Calculations on the binding of neutral C6H6O2 to [Mo(OH)4(H2O)2] in water yielding [Mo(C6H4O2)(OH)2(H2O)2] and 2 H2O (ligand, in any protonation state: catecholate) with ωB97M-V/C-PCM//B3LYP-D4 with no outer waters (remark: not checked against measurements, and ωB97M-V/SMD's mean absolute error on binding constants is 9.3 log units) yield a log K at 25 °C of 8.0.